compound	symmetry	system	functional	volume per atom [Å³ per atom]
SnGeTe2	P4/mmm, No. 123	+1% equibiaxial strain in (100)	DFT (PBE)	31.1